Simulation summary

bare AlN(10-10), etch step *NH + HBr(g) → Br (on 1 Al) + *NH-H (HBr splitting its H-Br bond; once the site has reacted with 1 HBr), 0.93 nm² cell by r2SCAN+rVV10 => barrier ZPE correction (referenced to the adsorbed initial state) -0.07 eV, zero-point vibrational energy (ZPVE) contribution to the transition state energy relative to isolated reactants -0.02 eV, ΔZPE for reactant adsorption 0.04 eV, ZPE correction to the reaction energy (separated reactants → product) 0.16 eV
bare amorphous HfO2, etch step Br2(g) → Br (on 1 Hf) + Br (on 2 Hf and 1 O) (Br2 breaking its Br-Br bond), 1.19 nm² cell by r2SCAN+rVV10 (remark: one patch of a glass that a learned potential made) => ZPE correction to Ea, referenced to the start of the path 0.00 eV, ZPE correction to ETS (referenced to separated reactants) 0.01 eV, zero-point energy correction to the reaction energy, from separated reactants to product 0.02 eV
α-cristobalite SiO₂(101) surface with 4.9 single silanols/nm², etch step (*O)3SiCl + HF(g) + H2O(g) → (*O)3SiF + HCl(g) + H2O(g) (HF replacing Cl, with H2O as the proton's relay), 1.63 nm² cell by r2SCAN+rVV10 => barrier ZPE correction (referenced to the adsorbed initial state) -0.01 eV, zero-point vibrational energy (ZPVE) contribution to the transition state energy relative to isolated reactants 0.16 eV, ZPE correction to the coadsorption energy of both molecules before reaction 0.17 eV, zero-point contribution to ΔE_rxn from separated reactants to separated products -0.03 eV
bare anatase TiO2(101), etch step *TiF + HF(g) → *TiF-F + H (on 1 O) (HF splitting its H-F bond; once the site has reacted with 1 HF), 1.16 nm² cell by r2SCAN+rVV10 => ZPE correction to Ea (from the adsorbed state) -0.03 eV, ZPE correction to ETS (referenced to separated reactants) 0.05 eV, ΔZPE of adsorption before reaction 0.08 eV, zero-point energy correction to the reaction energy, from separated reactants to product 0.09 eV
bare Ge(001)-(2×1) surface, biaxial strain −1.5%, reaction Si2H6(g) → SiH3* + SiH3* (dissociative adsorption; the two halves go to the two atoms of one dimer) at whichever two nearby dimer atoms give the lowest path (bare Ge and bare Ge), 2.48 nm² cell by r2SCAN+rVV10 => zero-point vibrational contribution to the activation energy out of the adsorbed precursor state -0.07 eV, zero-point vibrational energy (ZPVE) correction to the TS energy, relative to the separated reactants -0.05 eV, zero-point correction to E_ads before reaction 0.02 eV, zero-point energy correction to the reaction energy from the separated reactants to the product 0.03 eV
H-covered Si(111), reaction GeH4(g) + H* → GeH3* + H2(g) (exchange with a surface group; the molecule's Ge atom gives one of its own H atoms to the leaving group, and takes the surface's) at a surface Si atom, 1.15 nm² cell by r2SCAN+rVV10 (remark: the saddle covers only part of the step) => zero-point vibrational contribution to the activation energy out of the adsorbed precursor state -0.12 eV, zero-point vibrational energy (ZPVE) correction to the TS energy, relative to the separated reactants -0.09 eV
β-Si3N4(0001) with 6.0 NH2 and 6.0 NH per nm², reaction N-H* + SiMe3(NHSiMe3) → N-SiMe2(NHSiMe3)* + CH4 (first ligand exchange), 1.50 nm² cell by r2SCAN+rVV10 => ZPVE correction to ΔE‡ referenced to the adsorbed reactants -0.07 eV, ZPE contribution to the barrier height measured from the separated reactants -0.04 eV, zero-point correction to the adsorption energy of the unreacted molecule 0.03 eV, change in zero-point energy from isolated reactants to isolated products -0.02 eV
Ir(111) at a terrace loading of 3.9 Br/nm², etch step *IrBr + *Br → IrBr2(g) (the Ir is an adatom, and takes Br from the terrace), 1.02 nm² cell by r2SCAN+rVV10 => zero-point correction to the activation barrier -0.01 eV